DFT results

Fe6InGaB in P-6, no. 174; PET-OMat-S (machine-learned potential); θD from elastic constants 372.8 K
Y2Ag2Mg3 in C2/m, no. 12; DFT (r2SCAN); θD from elastic constants 274.1 K
CaMg2CdTe3Se in Immm; DFT (PBEsol); θD from elastic constants 258.6 K
Hf3Zr3GaBi2 in P-62m; PET-OMAD-S (machine-learned potential); θD from elastic constants 253.3 K
Ca4PBr5 in C2/m; DFT (PBEsol); θD from elastic constants 215.1 K
SrCaAg2 in P4/mmm, no. 123; DFT (PBEsol); θD from elastic constants 204.1 K
La2RuFeSi4 in Amm2; DFT (PBEsol); θD from elastic constants 435.5 K
Ca6SeTe2S3 in C2, no. 5; DFT (PBEsol); θD from elastic constants 338.1 K